Compound  Space group  Method  Result
Sc₂MnGeC  P4/mmm, no. 123  DFT-r2SCAN  field gradient Vzz (C) 0.06 ×10²¹ V/m²; field gradient's asymmetry (C) 0.54
Bi₂SbS₄Br  C2/m, no. 12  r2SCAN+rVV10  field gradient Vzz (Bi) 18.1 ×10²¹ V/m²; field gradient's asymmetry (Bi) 0.82; quadrupole coupling size (Bi) 185 MHz; highest NQR line (Bi) 29.1 MHz; field gradient Vzz (Sb) 1.00 ×10²¹ V/m²; field gradient's asymmetry (Sb) 0.98
YIn3Se6  P21/m  r2SCAN+rVV10 shifted to the HSE06 gap  refractive index at long wavelengths 3.11; electronic permittivity 9.65; refractive index at 589 nm 3.52; birefringence at long wavelengths 0.177; birefringence at 589 nm 0.146; onset of direct absorption at 1 per μm 1.47 eV
Ba₂Rh₂In  C2/c, no. 15  DFT-r2SCAN  elastic constant (C11) 83.2 GPa; elastic constant (C12) 37.3 GPa; elastic constant (C13) 49.9 GPa; elastic constant (C22) 65.2 GPa; elastic constant (C23) 42.1 GPa; elastic constant (C33) 89.4 GPa
Ca2AlRuO6  P4/mmm  DFT-r2SCAN  mean Bader charge (Ca) 1.64 e; mean Bader charge (Al) 2.61 e; mean Bader charge (Ru) 2.15 e; mean Bader charge (O) -1.34 e
Zr₅Ga₂Sb₂  Cmce, no. 64  DFT-r2SCAN  interband ε2 (3 eV) 12; interband ε2 (5 eV) 12
Na2TlLaBr6  R3  r2SCAN+rVV10  field gradient Vzz (Tl) 5.75 ×10²¹ V/m²; field gradient's asymmetry (Tl) 0.00; field gradient Vzz (La) 1.02 ×10²¹ V/m²; field gradient's asymmetry (La) 0.00; quadrupole coupling size (La) 5.08 MHz; highest NQR line (La) 1.09 MHz
NaCaFeH6  F-43m  DFT-r2SCAN  nearest neighbours (Fe–H) 1.58 Å; nearest neighbours (Ca–H) 2.49 Å; nearest neighbours (Na–H) 2.49 Å